Calculated properties

We ran r2SCAN+SOC + Boltzmann transport with a constant mean free path on Rb5Cd2Tl11 intermetallic (Amm2) (r2SCAN structure, axes a < c < b) (remark: the same calculation in r2SCAN missed its lab check; may not be converged; so anisotropic that a polycrystal's value can lie far from the mean) and found that its apparent carrier concentration from the magnitude of the mean Hall coefficient at 295 K is 0.0686 ×10²² cm⁻³ and its Hall mobility per nm of mean free path at 295 K is 7.87 cm²/Vs.
We ran r2SCAN+SOC + Boltzmann transport with a constant mean free path on YRh2B2C (I4/mmm) (r2SCAN structure) (remark: the same calculation in r2SCAN missed its lab check) and found that its apparent carrier concentration from the magnitude of the mean Hall coefficient at 295 K is 1.94 ×10²² cm⁻³ and its Hall mobility per nm of mean free path at 295 K is 2.31 cm²/Vs.
We ran HSE06 + Boltzmann transport with a constant mean free path on the sodium palladium oxide NaPd3O4 (Pm-3n) (r2SCAN structure) (remark: the same calculation in r2SCAN missed its lab check) and found that its apparent carrier concentration from the magnitude of the mean Hall coefficient at 295 K is 6.28 ×10²² cm⁻³ and its Hall mobility per nm of mean free path at 295 K is 0.446 cm²/Vs.
When the calcium rhodium boride CaRh2B2 (Fddd) (r2SCAN structure, axes a < b < c) is calculated with PBEsol + Boltzmann transport with a constant mean free path (remark: the same calculation in r2SCAN missed its lab check), the apparent carrier concentration from the magnitude of the mean Hall coefficient at 295 K is 0.904 ×10²² cm⁻³ and the Hall mobility per nm of mean free path at 295 K is 1.77 cm²/Vs.
When SrPdSn3 intermetallic (I4mm) (r2SCAN structure) is calculated with PBEsol + Boltzmann transport with a constant mean free path (remark: the same calculation in r2SCAN missed its lab check), the apparent carrier concentration from the magnitude of the mean Hall coefficient at 295 K is 11.2 ×10²² cm⁻³ and the Hall mobility per nm of mean free path at 295 K is 0.302 cm²/Vs.
When YPdGa2 intermetallic (Cmcm) (r2SCAN structure, axes a < c < b) is calculated with HSE06 + Boltzmann transport with a constant mean free path (remark: the same calculation in r2SCAN missed its lab check), the apparent carrier concentration from the magnitude of the mean Hall coefficient at 295 K is 1.53 ×10²² cm⁻³ and the Hall mobility per nm of mean free path at 295 K is 2.57 cm²/Vs.
We ran r2SCAN+SOC + Boltzmann transport with a constant mean free path on Nb4AlC3 MAX phase (r2SCAN structure) (remark: the same calculation in r2SCAN missed its lab check; so anisotropic that a polycrystal's value can lie far from the mean) and found that its apparent carrier concentration from the magnitude of the mean Hall coefficient at 295 K is 0.640 ×10²² cm⁻³ and its Hall mobility per nm of mean free path at 295 K is 4.25 cm²/Vs.
We ran HSE06 + Boltzmann transport with a constant mean free path on Zr2SnC MAX phase (r2SCAN structure) (remark: the same calculation in r2SCAN missed its lab check) and found that its apparent carrier concentration from the magnitude of the mean Hall coefficient at 295 K is 3.55 ×10²² cm⁻³ and its Hall mobility per nm of mean free path at 295 K is 1.19 cm²/Vs.